the aqueous cleavage of the W-N bond of WO2(OH)-NHWO2OH (a cluster model of the oxidised surface of a nitride of W) by HF2⁻, 3 further explicit waters, etchant at 1 mol/L, a path on which the metal first binds the new group
functional: ωB97M-V/SMD//B3LYP-D4
remark: this method missed its lab check; the metal has fewer neighbors than in many solids, so may react far more easily than its film; the metal may hold too few waters; ωB97M-V's barriers on metals are below measured ones; forms with a further bridge, which can be much lower, were left out
gas-phase electronic component of the free-energy barrier at 25 °C: 37.7 kJ mol⁻¹
implicit-solvent correction to the activation free energy at 25 °C: 10.4 kJ mol⁻¹
ΔZPE term of the free-energy barrier ΔG‡ at 25 °C: -13.9 kJ mol⁻¹
thermal correction to ΔH‡ at 25 °C (ZPE not included): 0.6 kJ mol⁻¹
entropy term (-TΔS) of the free energy barrier at 25 °C: -2.5 kJ mol⁻¹

bare rutile TiO2(110), ordered monolayer of the alcohol C10H5F17O (R-OH → RO* + H*, R = 1H,1H,2H,2H-perfluorodecyl, H* on a surface anion)
functional: rev-vdW-DF2
remark: not checked against measurements; sensitive to the slab's thickness; a small difference, which magnifies errors; at one density or more, protons moved, so the layer isn't quite the equation's product
ΔE per added molecule (2.61 → 3.49 molecules/nm², ΔE < 0 favorable): -2.1 eV

clean (110) surface of GaP, etch step COF2(g) → COF (on 1 P) + F (on 1 Ga) (COF2 breaking its C-F bond), 1.25 nm² supercell
functional: r²SCAN+rVV10
remark: the saddle covers only a later part of the step
fluorine-carbon distance in the transition-state geometry, for the bond that breaks: 1.62 Å
lower bound on ν‡, the imaginary frequency at the saddle point: 183 1/cm

W2C (P-31m), Pd on C's site, the lowest of the inequivalent sites
functional: PBEsol on r²SCAN geometries
remark: not checked against measurements
solution energy of Pd relative to bulk Pd and diamond: 5.09 eV

V_C near the nitrided SiO2/4H-SiC interface on the polar faces, 6.4 Å into the 4H-SiC from interface 1, the Si face, (0001), of 4H-SiC against nitrided SiO2, at a site bonded to 4 Si
functional: HSE06 hybrid DFT
remark: one site in one model; this method missed its lab check; includes rebonding
ε_vert(-1 → -2) − E_VBM of 4H-SiC: 3.58 eV
structural relaxation energy after vertical charging, q = -1 to q = -2: 0.72 eV
ε_vert(-2 → -1) − E_VBM of 4H-SiC: 2.16 eV
structural relaxation energy after vertical charging, q = -2 to q = -1: 0.70 eV
mass-weighted displacement ΔQ between charge states -1 and -2: 3.1 amu^½ Å

t-ZrO2, erbium substitutional on zirconium (Er_Zr)
functional: HSE06 hybrid DFT
remark: not checked against measurements
most positive stable charge: 1 e
lowest thermodynamically stable charge state: -1 e

adsorbed SiH3 on the mixed Ru/Si-terminated (110) surface of CsCl-type RuSi with a precoverage of 14.4 Si atoms per nm², supercell area of 0.97 nm²
functional: r²SCAN+rVV10//rev-vdW-DF2
remark: the same calculation in rev-vdW-DF2 missed its lab check on clean surfaces; the surface itself rearranges
formation energy (reference species: SiH4(g), H2(g)): -0.40 eV
ΔΔE_ads vs. clean surface (positive = weaker binding): 1.06 eV

Ge monovacancy near the interface between SiO2 and Ge(001), in Ge, 3.4 Å from interface 1, site coordinated by 4 Ge, EF at the Ge VBM, chemical potential referenced to Ge
functional: r2SCAN meta-GGA
remark: one site in one model; not converged with the cell's size; not checked against measurements
E_f (q = +1): 3.25 eV
E_f (q = -1): 2.72 eV
E_f (q = -2): 2.76 eV
E_f (q = -3): 3.39 eV